DFT results

crystal & space group & case & method & surface energy [J/m2] \\
\hline
K2Na2VMo3O12 & P4mm & (1 0 1) facet & DFT (r2SCAN) & 0.9 \\